First-principles data

At the GFN1-xTB (tight binding) level, hexagonal ordered MoS<sub>1.5</sub>Se<sub>0.5</sub> in P-6m2, no. 187 (P-6m2 ordering, 20% unlike pairs) (remark: doubtful: it relaxed to a cell whose proportions differ from the given one's by over 8%) shows a volume of 18.5 Å³ per atom.
Measurements on unstrained SnO2 (rutile, P42/mnm) find a band gap of 3.7 eV (0 K). At the revPBE level, rutile SnO2 in P42/mnm (+2% biaxial strain in the (001) plane, other dimensions held) shows a calculated band-gap energy of 0.72 eV.
At the GGA-PBEsol level, orthorhombic Ga2 La3 Lu3 O10 in Fmm2, no. 42 shows an average electron effective mass of 1.21 m_e.
At the r²SCAN level, rhombohedral Al2 La1 O6 Y1 in R32, no. 155 shows a volume of 10.5 Å³ per atom.
According to GGA-PBEsol, Ni2GeSi in Pmm2 (+1.5% uniaxial strain along [100]) has a maximum distance from Ge to its first-shell neighbors of 2.776 angstrom and an average strain perpendicular to the loading direction of -0.632 %.
According to LDA, rhombohedral Br1 Ca2 N1 in R-3m, no. 166 has a volume of 19.3 Å³ per atom.
At the RPBE level, hexagonal N6 Nb5 in P6<sub>3</sub>/mcm, no. 193 shows a calculated band-gap energy of 0.00 eV.
At the r²SCAN level, InGaSeTe in Fmmm (+1.5% biaxial strain in the (001) plane) shows a volume of 29.3 Å³ per atom.
At the LDA level, cubic Laves phase LaAl2 in Fd-3m (at 3 GPa) shows a DOS within ~0.2 eV of E<sub>F</sub> of 0.614 states/eV per atom.
According to MACE-MPA-0 (machine-learned potential), orthorhombic Ge1 Hf2 O8 Sn1 in Immm, no. 71 (-0.8% (001) biaxial strain) has a strain energy E<sub>s</sub> of 2.529 meV/atom and an average in-plane normal stress (+ tensile, − compressive) of -4.312 GPa.
As measured, CaHg (Pm-3m) has a formation enthalpy of -114 kJ/mol, or -0.589 eV/atom (298 K, Knudsen effusion mass spectrometry). According to GGA-PBE, CsCl-type CaHg in Pm-3m, no. 221 has an E<sub>form</sub> of -0.56 eV atom⁻¹.
According to HSE, AlGaMgO4 in R3m has a calculated band-gap energy of 4.44 eV.
At the r²SCAN level, HfZr2N3 in P2/m (-0.75% biaxial strain in the (001) plane) shows a volume of 11.8 Å³ per atom.
At the GGA-PBE level, tetragonal Co1 Cu1 La2 Sb4 in P-4m2, no. 115 shows a total magnetic moment per atom of 0.12 μB per atom.
According to MACE-MPA-0 (machine-learned potential), FeCo2Ni3 in P2/m has a volume of 11.1 Å³ per atom.
At the GGA-PBEsol level, monoclinic ordered GeS<sub>0.5</sub>Te<sub>0.5</sub> in Cm, no. 8 (-2.4% [100] uniaxial strain) (remark: doubtful: the gap is so narrow that the bands may be inverted) shows a directional harmonic mean hole mass ⟨1/m<sub>h</sub>*⟩⁻¹ of 0.050 m_e.